First-principles data

Task: estimate the HISS result for Al1 K2 O6 Ta1 (space group Fm-3m) (-3% uniaxial strain along [001]).
Answer: V/N 12 A^3/atom

Task: estimate the SevenNet-0 (machine-learned potential) result for F1 K3 O4 (space group I4/mmm).
Answer: V/N 19 A^3/atom

Task: estimate the DFT (r2SCAN) result for La1 O6 Sc2 Y1 (space group P4/mmm).
Answer: V/N 13 A^3/atom

Task: estimate the r2SCAN+D3(BJ) result for C10H8Br2Cl2Sb2Pt (space group P-1).
Answer: V/N 15 A^3/atom

Q: What does DFT-LDA give for Cd1 S4 Sn3 (space group Pm-3m)?
A: The V/N is 22 A^3/atom.

Q: What does EAM (force field) give for Ag3 Co1 (space group Pm-3m)?
A: The V/N is 16 A^3/atom.

Task: estimate the DFT (r2SCAN) result for C4 Si1 Ta2 Zr1 (space group P3m1).
Answer: V/N 14 A^3/atom

Q: What does DFT (r2SCAN) give for Y2GaAl4Si (space group Amm2) (-1.5% biaxial strain in the (001) plane)?
A: The V/N is 19 A^3/atom.